LAK gives SiSe2 (space group Ibam, No. 72) a strong optical absorption onset E_onset at 10 μm⁻¹ of 3.822 eV, a R(589 nm) of 15.86 %, an index of refraction at 589 nm of 2.324, an extinction coefficient at 589 nm of 0.000, an index of refraction at 193 nm of 2.716 and an extinction coefficient at 193 nm of 1.409.